DFT results

Compound; Space group; Case; Theory; Remark; Result; experimental value
ordered Sn0.5Ge0.25Si0.25; P-4m2; -0.5% biaxial strain in the (001) plane; GGA-PBEsol; -; "lattice constant a 4.263 Å; lattice constant c 6.071 Å; density 5.089 g/cm³; mean distance to the nearest neighbour 2.609 Å; shortest distance from Sn to its first shell of neighbours 2.601 Å; longest distance from Sn to its first shell of neighbours 2.632 Å"; -
Ba-Al-Pb compound BaAlPb; P-6m2; -; PET-MAD-S 1.6 (machine-learned potential); without LO-TO splitting; highest zone-center phonon frequency 258 cm⁻¹; -
zinc-blende CdS; F-43m; -1.5% biaxial strain in the (001) plane; HSE; -; calculated band gap 1.8 eV; unstrained CdS (cubic, F-43m): band gap 2.41 eV
MnIr3; P63/mmc; -; RPBE; not the ground state; "density of states within about 0.2 eV of the Fermi level 0.955 states/eV per atom; spin polarisation near the Fermi level 58.48 %; largest spin moment on one atom 2.205 μB"; -
Co-Au-In compound Co2Au3In3; P3m1; +3% uniaxial strain along [0001]; rVV10; -; mean transverse strain -1.565 %; -
B2 RuGa; Pm-3m; on the lattice of RuAl; GGA-PBE; -; "density of states within about 0.2 eV of the Fermi level 0.884 states/eV per atom; mean Fermi velocity 4.851 10⁵ m/s"; -
ScInAlN3; I4mm; +2% uniaxial strain along [110]; GGA-PBEsol; -; "lattice constant a 3.177 Å; lattice constant c 13.06 Å; density 5.765 g/cm³; mean distance to the nearest neighbour 2.068 Å; shortest distance from N to its first shell of neighbours 2.021 Å; longest distance from N to its first shell of neighbours 2.406 Å"; -
GaBNP; P-6m2; -; PBE+D3(BJ); -; formation energy -0.1 eV per atom; -